Simulation summary

orthorhombic La3Pt3In2Ga in Amm2 / r²SCAN / energy of formation: -1.12 eV/atom
Au9HgSn2 in C2 / PBE / density of states within about 0.4 eV of the Fermi level: 0.299 states/eV per atom
trigonal ordered CdSe0.5Te0.5 in P3m1, (11-20) face, 8.9 Å film / PBE (remark: doubtful: it includes the strain energy of another functional's geometry) / surface energy: 0.16 J/m2
1T-platinum(IV) selenide in P-3m1, two-dimensional crystal, 3 layers / PBE / density of states at the Fermi level: 0.162 states/eV per atom
HfTi2N3 in I4/mmm, (110) surface, 6.5 Å film / r2SCAN+rVV10 / density of states within about 0.2 eV of the Fermi level: 0.352 states/eV per atom
GeSn2N4 in Pm, C substituting for N (site 8 of 8), 1 in 16 / LDA (remark: doubtful: it includes the strain energy of another functional's geometry) / substitution energy: 3.92 eV
monoclinic ordered Si0.5Ge0.5 in Cm, neutral silicon vacancy defect (Vac_Si) (site 5 of 5), 30-atom cell / PBE / mean outward shift of the defect site's first shell of neighbours: -0.192 Å / largest shift of a host atom: 0.282 Å
monoclinic ordered Ge0.9Si0.1 in Cm, neutral silicon on the germanium site (Si_Ge) (site 5 of 9), 30-atom cell, Si-rich / PBE (remark: doubtful: it includes the strain energy of another functional's geometry) / defect formation energy: -0.04 eV
tetragonal Ta2NbC3 in I4/mmm / PBE / energy of formation: -0.64 eV/atom
ε-Ag3Sn in Pmmn, (100) surface, 7.1 Å film / r²SCAN (remark: doubtful: it includes the strain energy of another functional's geometry) / surface energy: 0.67 J/m2
L12 PtAu3 in Pm-3m, (111) surface, 9.3 Å film / EAM (force field) / surface energy: 0.59 J/m2
orthorhombic W2Re in Fmmm, (001) face, 13.3 Å film / PBE / work function: 5.04 eV